When B3AlNAs3 [Amm2] is calculated with r2SCANh, the calculated band gap is 0.70 eV. When Pb substituting for Sb in IrSbTe [P213] (1 in 8) is calculated with r²SCAN, the substitution energy E_sub is 1.33 eV. We ran HISS on NbMo3C2N2 [P-6m2] and found that its density of states within about 0.4 eV of the Fermi energy is 0.185 states/eV per atom. We ran r2SCAN+rVV10 on a neutral W monovacancy (site 2 of 2) in NbW2S3Se3 [P3m1] (36-atom cell) (remark: doubtful: the cells may differ in a second way, such as a distortion that only some of them made, so their differences needn't come from the stated change) and found that its density of states within about 0.4 eV of the Fermi energy is 0.441 states/eV per atom.